DFT results

The band of the rock of BH2 bonded to Ge and Si (one mode per cell) at the reacting site after the step BH3(g) → BH2* + H* (at the two atoms of one dimer (bare Si and bare Ge)) on otherwise H-covered Si(001)-2×1 (2.4 nm² cell) was studied in r²SCAN+rVV10 (remark: not checked against measurements; this method's intensities are noisy on Si and Ge, and weak ones by twofold or more; the product may have lower forms), where its IR intensity per cell with the field normal to the surface equals 0.1 km/mol.